Simulation summary

| Crystal | Symmetry | System | Method | Remark | Result |
|---|---|---|---|---|---|
| Sr4BeSi3B2O14 | P1 | - | r2SCAN | - | bulk modulus K 124 GPa |
| RhGa8 | C2/m | - | r2SCAN | - | mean atomic volume 17.1 Å^3/atom |
| Ca4YScN4 | P2/m | - | phonons alone in r2SCAN, at 300 K | - | r2SCAN electron mean free path at 300 K, including any spin-orbit correction 52.3 nm; phonon-limited electrical resistivity at 300 K (r2SCAN, including any spin-orbit correction) 8.75 μΩ-cm |
| BeSiB2P4 | I-4 | (114) surface | r2SCAN | may be polar | surface energy γ 1.68 J/m2 |
| distrontium cuprate | Immm | - | r2SCAN+U | - | magnetic moment 0.00 μB/atom |
| K2SeS4 | C2/c | - | r2SCAN | - | computed bandgap energy 1.34 eV |
| dizirconium silicide | I4/mcm | spin-orbit: if heavy | r2SCAN | - | phonon-limited resistivity at 300 K along the most conductive direction (r2SCAN, with any spin-orbit correction) 12.08 μΩ-cm; r2SCAN electrical resistivity anisotropy ratio (max/min, including any SOC correction) 2.59; ρ_ph(77 K) from Ziman's resistivity formula 2.44 μΩ-cm; (1/ρ)(dρ/dT) of the phonon-limited resistivity at 300 K in r2SCAN with any SOC correction 0.380 % per K; electron Drude lifetime τ_D at T = 300 K from r2SCAN, with spin–orbit correction if any 18.9 fs; unscreened free-carrier plasma energy (r2SCAN meta-GGA, any SOC correction included) 3.55 eV |
| Nb3Sb | Pm-3n | - | PBEsol | - | magnetic moment 0.00 μB/atom |
| MoReO6 | Fm-3m | - | r2SCAN+U | - | mean atomic volume 13.4 Å^3/atom |
| indium monoxide | I4/mmm | temperature: 300 | derived from AMSET without the carriers' screening of phonons (r2SCAN's bands fitted to HSE06's, with spin-orbit coupling), and from the phonons' Boltzmann equation (r2SCAN) | - | n-type zT_max at 900 K with κ_lat extrapolated from 300 K 0.050 |
| GaAl(BO3)2 | P2/c | - | r2SCAN with the gap of HSE06, with independent particles | - | max. principal optical refractive index extrapolated to zero photon energy 1.79; Wemple–DiDomenico oscillator energy 13.1 eV |
| silicon ditelluride | Fdd2 | - | HSE06 | - | E_form -0.12 eV per atom |